Calculated properties

At the HSE06 hybrid DFT level, Sc at the Hf position (ScHf) in ordered Hf0.5Zr0.5O2 in #7 (net magnetization 1 μB (q = 0), 0 μB (q = -1)) (remark: the same atoms are lower as another defect; such values missed their lab check) shows an effective vibrational quantum ħΩ at charge 0 along the generalized coordinate Q between charge states 0 and -1 of 31 meV, a ΔE_rel at q = -1, initial geometry q = 0 of 1.29 eV, an electron–phonon coupling strength (Huang–Rhys factor) in charge state -1, from the geometry of charge state 0 of 32, an effective vibrational quantum ħΩ at charge -1 along the generalized coordinate Q between charge states 0 and -1 of 35 meV and an emission FWHM at 0 K for electron capture in charge state 0 of 0.56 eV.

At the r2SCAN meta-GGA level, Al on Ga's site next to interstitial O in InGaZnO4 in P2/m (with its cations ordered, net spin 0 μB at charge +2 and 1 μB at charge +1) (remark: one charge would lose its carrier to a band; one vibration describes it poorly; such values missed their lab check) shows an effective vibrational quantum ħΩ at charge +2 along the generalized coordinate Q between charge states +2 and +1 of 36 meV and an effective vibrational quantum ħΩ at charge +1 along the generalized coordinate Q between charge states +2 and +1 of 30 meV.